Within GGA-PBE, tetragonal Pb4S3Se (I4/mmm) (remark: doubtful: it includes the strain energy of another functional's geometry) is found to have an energy difference ΔE with respect to the P4/mmm ordered configuration of 0.683 meV per atom.
CsPbBr2I (Imma) (C2/m order) was studied in PBE+D3(BJ) (remark: doubtful: it includes the strain energy of another functional's geometry), where its energy difference ΔE with respect to the P4/mmm ordered configuration equals 1.222 meV per atom.
orthorhombic Pb4SSe3 (Imma) was studied in PBE+rVV10L (remark: doubtful: it includes the strain energy of another functional's geometry), where its energy difference ΔE with respect to the P4/mmm ordered configuration equals -0.850 meV per atom.
rhombohedral GaN2Sc (R-3m) was studied in GGA-PBE (remark: doubtful: it includes the strain energy of another functional's geometry), where its energy difference ΔE with respect to the P4/mmm ordered configuration equals -47.91 meV per atom.